Simulation summary

Ni5LiP (No. 123), +1.5% uniaxial strain along [110] by PBEsol+DMFT -> largest lasting moment of a d shell in the paramagnet 0.336 μB, largest instantaneous moment of a d shell 0.996 μB, mass enhancement of the quasiparticles 1.725
CaRuAs (P4/nmm), on the lattice of BaRuAs by PBEsol+DMFT -> largest lasting moment of a d shell in the paramagnet 0.089 μB, largest instantaneous moment of a d shell 1.455 μB, mass enhancement of the quasiparticles 1.083